{"compound": "monoclinic Li₂GeAt₄", "space_group": "C2/m", "method": "r2SCAN+rVV10", "hole effective mass at 11° from the a axis [m_e]": 0.50, "hole effective mass along [010] [m_e]": 0.90, "hole effective mass at 11° from the normal to the ab plane [m_e]": 1.8}
{"compound": "monoclinic NaGeCl₃", "space_group": "P2₁/c", "method": "r2SCAN+rVV10", "hole effective mass along [010] [m_e]": 0.51, "effective mass of holes in the a direction [m_e]": 1.9}
{"compound": "CsAgBr2", "space_group": "P4/nmm", "method": "r2SCAN+rVV10", "in-plane (ab) hole effective mass [m_e]": 0.71}
{"compound": "tetragonal NaI₃O₈", "space_group": "P4̄", "method": "r2SCAN meta-GGA", "in-plane (ab) hole effective mass [m_e]": 3.9, "m*_h,∥c [m_e]": 4.2}